Within r²SCAN, an O atom (bonded to 2 In, 1 Ga and 1 Zn at 1.87 to 2.45 Å) in non-crystalline In–Ga–Zn oxide with [In]:[Ga]:[Zn] = 3:1:1 (defect-free, quenched sample 8) (remark: such values missed their lab check; a learned potential made the glass) is found to have a nuclear quadrupole coupling constant C_Q of ¹⁷O of -4.14 MHz and a η_Q of 0.37.
Within r2SCAN+rVV10, a surface Si atom (bonded to 4 Ti and 2 Si, and to Si of the adsorbate; level with the adsorbate-free surface's top heavy atom; one of 2 alike) beside intact adsorbed SiCl2 on clean C54 TiSi2(001) surface (coverage 0.64 per nm²) (remark: the thin slab distorts; the surface is metastable, as it has a lower form; at best metastable, as a reacted form is lower) is found to have a smallest bonded Si–Ti distance of 2.53 angstrom, a Si-Ti bond length (max) of 3.03 angstrom, a Si-Si bond distance of 2.55 angstrom and a silicon–silicon bond length to the adsorbed species of 2.24 angstrom.